tetragonal TiCu8 [#139] was studied in OFR2, where its mean density of states in a window of roughly ±0.2 eV centred on EF equals 0.697 states/eV per atom.
the tetragonal Zr4NbGa3(101) surface [#140] (4.7 Å film) was studied in PET-OMat-S (machine-learned potential), where its surface energy σ equals 1.61 J/m2.